DFT results

At the r2SCAN meta-GGA level, the (0001) face of Mo4GaC3 (P6_3/mmc) shows an E_vac − E_F of 4.76 eV.
At the r2SCAN meta-GGA level, the (105) surface of Ag4Zn3 (I4/mmm) shows an E_vac − E_F of 4.41 eV.
According to r2SCAN meta-GGA, the (001) face of ZnAl2Ge3Te3 (C2/m) has an E_vac − E_F of 5.28 eV.
According to r2SCAN meta-GGA, the (111) surface of SmCo2RuB2 (Cmmm) has an E_vac − E_F of 3.94 eV.
According to r2SCAN meta-GGA, the (10-10) face of AlHf3N2 (P6_3/mmc) has an E_vac − E_F of 3.41 eV.
According to r2SCAN meta-GGA, the (110) face of Y3Zr2Sn2Ge (Cmcm) has an E_vac − E_F of 3.16 eV.
At the r2SCAN meta-GGA level, the (21-31) surface of CoZn3Ga (R-3m) (no spin) shows an E_vac − E_F of 4.37 eV.
According to r2SCAN meta-GGA, the (10-11) surface of MnFeGe (P-62m) has an E_vac − E_F of 4.22 eV.
According to r2SCAN meta-GGA, the (0001) face of Zr4Pt2C3 (P-3m1) has an E_vac − E_F of 4.35 eV.
According to r2SCAN meta-GGA, the (110) face of Mg2FeIr5B2 (P4/mbm) has an E_vac − E_F of 4.32 eV.
At the r2SCAN meta-GGA level, the (112) face of RhAuAl2 (Cmme) shows an E_vac − E_F of 4.70 eV.
According to r2SCAN meta-GGA, the (120) face of Zr3Si (P4_2/n) has an E_vac − E_F of 3.63 eV.
At the r2SCAN meta-GGA level, the (001) face of PrFeGe2 (P-1) shows an E_vac − E_F of 4.43 eV.
At the r2SCAN meta-GGA level, the (201) surface of ThOs2P2 (P4/nmm) shows an E_vac − E_F of 4.28 eV.
At the r2SCAN meta-GGA level, the (001) face of LaNi2Zn3 (Pnma) (no spin) shows an E_vac − E_F of 3.01 eV.
According to r2SCAN+rVV10, the (20-21) face of TbYB4 (P6/mmm) has an E_vac − E_F of 2.74 eV.
At the r2SCAN meta-GGA level, the (0001) face of Hf4Zr8C8S5 (R3m) shows an E_vac − E_F of 6.66 eV.
At the r2SCAN meta-GGA level, the (110) face of HfZr2Ni2 (Pnnm) (no spin) shows an E_vac − E_F of 3.37 eV.
According to r2SCAN meta-GGA, the (110) face of LiTiPd2 (Fm-3m) has an E_vac − E_F of 4.08 eV.
According to r2SCAN meta-GGA, the (0001) face of ScW3N6 (P6_3/mcm) has an E_vac − E_F of 2.90 eV.
At the r2SCAN meta-GGA level, the (031) face of YHf2Au7 (Pmmn) shows an E_vac − E_F of 4.68 eV.
At the r2SCAN meta-GGA level, the (001) face of BaMgAl (P4/nmm) shows an E_vac − E_F of 1.96 eV.
At the r2SCAN meta-GGA level, the (0001) face of Fe2Pd7 (P-31m) shows an E_vac − E_F of 4.85 eV.
According to r2SCAN meta-GGA, the (001) face of MoNiPd (Pmmn) (no spin) has an E_vac − E_F of 4.58 eV.